Computed values

At the HSE06 level, substitutional antimony adjacent to substitutional carbon in Si (elemental silicon) (total magnetic moment 0 μB for q = +1 and 1 μB for q = 0) (remark: the pair isn't bound at some charges) shows a transition level above valence band (+1/0) of 1.02 eV and a transition level below conduction band (+1/0) of 0.12 eV. At the DD-RSH-CAM level, a gadolinium dopant on a beryllium site in bromellite (beryllium monoxide) (remark: the host's gap may be too wide; this method missed its lab check; 4f levels left out) shows a transition level above valence band (0/-1) of 9.61 eV, a transition level below conduction band (0/-1) of 2.06 eV, a transition level above valence band (-1/-2) of 9.96 eV, a transition level below conduction band (-1/-2) of 1.70 eV, a transition level above valence band (-2/-3) of 10.27 eV and a transition level below conduction band (-2/-3) of 1.39 eV. According to G0W0 from r²SCAN + r²SCAN relaxation energies, Au on Al's site in YAl3N4 in Cm (an ordered alloy, on the 2a site with 4 N neighbours at a mean 1.96 Å) (remark: spin-orbit coupling matters here, and is left out; less sure for a partly filled d or f shell; the host's gap may be too narrow; not converged with the cell's size; not checked against measurements) has a transition level above valence band (-1/-2) of 1.58 eV. At the HSE06 level, a native oxygen interstitial adjacent to a hafnium dopant on an yttrium site in bixbyite yttrium sesquioxide (most stable geometry for each charge state) (remark: not checked against measurements) shows a transition level above valence band (+1/-1) of 1.85 eV, a pressure coefficient of the transition level's height above the valence band (+1/-1) of 1 meV/GPa and a pressure coefficient of the transition level's depth below the conduction band (+1/-1) of 28 meV/GPa. At the G0W0 from r²SCAN + r²SCAN relaxation energies level, a nickel interstitial in magnesium aluminium oxide spinel in Fd-3m, cubic (remark: a lower state may be missing; less sure for a partly filled d or f shell; an unsure finite-size correction; the carriers may be the host's own; a charge may not be stable; the host's gap may be too narrow; a doubtful quasiparticle; not converged with the cell's size; not checked against measurements) shows a transition level above valence band (+4/+3) of 1.02 eV. At the r²SCAN level, a native nitrogen interstitial adjacent to a scandium dopant on an aluminum site in AlN (aluminium nitride) (most stable geometry for each charge state) (remark: not checked against measurements) shows a transition level above valence band (+1/0) of 1.21 eV, a pressure coefficient of the transition level's height above the valence band (+1/0) of -10 meV/GPa and a pressure coefficient of the transition level's depth below the conduction band (+1/0) of 52 meV/GPa. At the HSE06 level, a hydrogen interstitial adjacent to an oxygen dopant on a carbon site in 4H-carborundum (at a hexagonal (h) C lattice site, total spin moment 0 μB in the +3 charge state and 1 μB in the +2 charge state) (remark: one charge is never the lowest (negative U); the pair isn't bound at some charges) shows a transition level above valence band (+3/+2) of 1.46 eV and a transition level below conduction band (+3/+2) of 1.68 eV. According to r²SCAN with HSE06 band edges, an antimony dopant on a gallium site in cubic ordered Ga0.875Al0.125As in F-43m, cubic (ordered alloy, Wyckoff position 4a, coordinated by 4 As at an average distance of 2.46 Å) (remark: spin-orbit coupling matters here, and is left out) has a transition level above valence band (+2/+1) of 0.71 eV, a transition level below conduction band (+2/+1) of 0.78 eV, a transition level above valence band (+1/0) of 1.16 eV and a transition level below conduction band (+1/0) of 0.32 eV. According to r²SCAN, substitutional silicon adjacent to substitutional nitrogen in Ge (germanium) (most stable geometry for each charge state) (remark: one charge would lose its carrier to a band) has a transition level above valence band (+1/0) of -0.16 eV, a pressure coefficient of the transition level's height above the valence band (+1/0) of 35 meV/GPa and a pressure coefficient of the transition level's depth below the conduction band (+1/0) of 12 meV/GPa. According to HSE06 on r²SCAN geometries, Ir_i in amorphous ZrO2 (average of the lowest-energy sites of the cells) (remark: not checked against measurements; a learned potential made the glass) has a transition level above valence band (+3/+1) of 2.83 eV and a transition level above valence band (+1/-1) of 3.54 eV. According to DD-r²SCAN, an oxygen vacancy adjacent to a lithium dopant on a gallium site in β-gallium sesquioxide in C2/m, monoclinic (O site: 3-fold Ga coordination, mean distance 1.91 Å, Ga site: 6-fold O coordination, mean distance 2.00 Å, net moment 1 μB (q = -1) and 0 μB (q = -2), metastable geometry for q = -2) (remark: one charge is never the lowest (negative U)) has a transition level above valence band (-1/-2) of 4.38 eV and a transition level below conduction band (-1/-2) of 1.16 eV. At the DD-RSH-CAM + a hydrogenic model with r²SCAN's band mass level, La on Sn's site in α-SnO in P4/nmm (remark: an unsure finite-size correction; less sure for a partly filled d or f shell; the host's gap may be too wide; this method missed its lab check) shows a transition level above valence band (+1/0) of 0.55 eV. According to DD-r²SCAN, a nitrogen dopant on an oxygen site in ferroelectric orthorhombic hafnium(IV) oxide (O site with Hf coordination number 4 and average bond distance 2.18 Å, supercell moment 0 μB for charge +7, 1 μB for charge +6) (remark: it has rearranged away from the named sites; one charge is never the lowest (negative U); an unsure charge correction; a lower structure may be missing) has a transition level above valence band (+7/+6) of 1.60 eV and a transition level below conduction band (+7/+6) of 5.28 eV. According to r²SCAN, an iron dopant on a silicon site in zinc-blende Si0.5Ge0.5 (ordered alloy, ground-state structure in each charge state) (remark: the spin is unsure; not checked against measurements) has a transition level above valence band (0/-1) of 0.16 eV, a pressure coefficient of the transition level's height above the valence band (0/-1) of 6 meV/GPa and a pressure coefficient of the transition level's depth below the conduction band (0/-1) of -23 meV/GPa. At the HSE06 level, Pb substitutional at the Te site of freestanding single-layer 2H-MoTe2 (remark: such values missed their lab check) shows a transition level above valence band (0/-1) of 1.05 eV, a transition level below conduction band (0/-1) of 0.52 eV and a transition level relative to the vacuum level (0/-1) of -4.16 eV. At the HSE06 level, a strontium dopant on a hafnium site in ordered Hf0.5Zr0.5O2 in Pc, monoclinic (total magnetic moment 1 μB for q = +1 and 0 μB for q = 0) (remark: the same atoms are lower as another defect; the host itself traps this carrier about as well) shows a transition level above valence band (+1/0) of 0.71 eV and a transition level below conduction band (+1/0) of 4.91 eV.